Calculated properties

CSi7 in Pmm2 / GFN1-xTB (tight binding) / ΘD (elastic): 607.5 K
CsCl-type MgY, relaxed from Pmma / PET-OMat-S (machine-learned potential) / ΘD (elastic): 277.8 K
As2Ga3N in P3m1 / GGA-PBEsol / ΘD (elastic): 330.3 K
BaPdO2 in P4/mmm / SevenNet-l3i5 (machine-learned potential) / ΘD (elastic): 336.8 K
h-scandium nitride / GGA-PBE / ΘD (elastic): 614.1 K [measured: ScN (Fm-3m): Debye temperature 721 K]
silver antimony sulfide in R3m / GGA-PBE / ΘD (elastic): 202.8 K
H3MnRb in Pm-3m / GGA-PBEsol / ΘD (elastic): 420.3 K
Al2GaP3 in I-4m2, using the GaAl2As3 cell parameters / GGA-PBEsol / ΘD (elastic): 473.4 K
Al2AsIn4P5 in Pmm2 / PET-MAD-S 1.6 (machine-learned potential) / ΘD (elastic): 326.5 K
Ga3P2Sb in P3m1 / GGA-PBEsol / ΘD (elastic): 341.4 K
alpha-titanium in P63/mmc / r²SCAN / ΘD (elastic): 435.7 K [measured: Debye temperature 425 K (hcp, calorimetric, low-temperature limit, critically evaluated)]
L12-ordered NiPt3 / LDA / ΘD (elastic): 321.9 K